With hybrid DFT (HSE06), we obtain for CsAuO (space group Cmcm) a computed E_g (direct) of 2.83 eV. With DFT (r2SCAN), we obtain for VF2 (space group I41/amd) a computed E_g (direct) of 2.40 eV.